Simulation summary

compound, system, theory, remark, net Rh growth per cycle at 400 °C [atoms/nm²]
"thermal ALD Rh on Rh(211), pulse sequence Rh(C5H5)(CO)2 → NH3", "doses: 10 Pa for 2 s then 100 Pa for 10 s, with 5 s purges", a mean-field microkinetic model on rev-vdW-DF2 (worse than guessing on published processes), "this model missed its lab check; every site acts as a step edge in the model; the precursor already loosens a ligand as it lands; the model has no sink for the precursor's carbon, so any that stays limits growth; self-limited growth", 2.8